DFT results

Within transition-state theory on rev-vdW-DF2//r2SCAN+rVV10, the reaction Be (adatom) + Ga (top layer) → Be (top layer) + Ga (adatom) (an adatom's exchange into the top layer) on adsorbate-free GaN(11-20) (in-plane supercell area 1.14 nm²) (remark: not checked against measurements) is found to have a log10 of the rate constant of crossing the barrier in s⁻¹ (700 °C) of 9.7, a log10 of the rate constant of crossing the barrier in s⁻¹ (900 °C) of 10.2 and a log10 of the rate constant of crossing the barrier in s⁻¹ (1100 °C) of 10.7.
Within ωB97M-V//ωB97X-D3(BJ), the metathesis reaction SiH2I2 + Zn(C2H5)2 → SiHI2CH2CH3 + ZnH(C2H5) in the gas phase (remark: not checked against measurements) is found to have an activation enthalpy at 298 K (from separated reactants, singlet path) of 113.5 kJ/mol.